Calculated properties

SnSiGe (space group Cm) by DFT (PBE) → formation energy 0.08 eV per atom
B2 MgAg, (110) facet, 13.9 Å thick film by DFT (PBE) → electronic density of states near the Fermi level (within about 0.2 eV) 0.360 states/eV per atom